DFT results

## hexagonal Ni$_3$Sn, at 300 kelvin
DFT (r2SCAN) results
median phonon MFP for thermal transport: 12 nm
median group velocity of heat-carrying phonons: 2.5 km s⁻¹
median relaxation time of heat-carrying phonons: 4.5 ps

## B3 MgTe, at 300 kelvin
r2SCAN+rVV10 results
median phonon MFP for thermal transport: 120 nm
median group velocity of heat-carrying phonons: 2.1 km s⁻¹
median relaxation time of heat-carrying phonons: 48 ps